Computed values

## a 2-atom Al cluster on monolayer 1T-SnS2, lowest flat-lying form
r2SCAN+rVV10 results
r_min(Al-Al) within the cluster: 2.70 Å
minimum distance to surface S atoms: 2.33 Å
Bader net charge on the supported cluster (positive = electron-deficient): 2.47 e
net spin magnetisation of the cluster by Hirshfeld partitioning: 0.0 μ_B
cluster–support adhesion energy, E_adh (gas-phase cluster fixed in the adsorbed geometry as reference, positive for binding): 3.39 eV

## Al6 cluster adsorbed on monolayer MoSe2, most stable 3D or vertical isomer
r2SCAN+rVV10 results
r_min(Al-Al) within the cluster: 2.55 Å
minimum distance to surface Se atoms: 2.76 Å
Bader net charge on the supported cluster (positive = electron-deficient): 1.17 e
net spin magnetisation of the cluster by Hirshfeld partitioning: 0.0 μ_B
cluster–support adhesion energy, E_adh (gas-phase cluster fixed in the adsorbed geometry as reference, positive for binding): 1.84 eV

## a 4-atom Al cluster on bare C54-TiSi2(001), lowest flat-lying form
r2SCAN+rVV10 results
remark: the thin slab distorts; the surface is metastable, as it has a lower form
r_min(Al-Al) within the cluster: 2.54 Å
minimum distance to surface Si atoms: 2.39 Å
net spin magnetisation of the cluster by Hirshfeld partitioning: 0.0 μ_B
cluster–support adhesion energy, E_adh (gas-phase cluster fixed in the adsorbed geometry as reference, positive for binding): 9.32 eV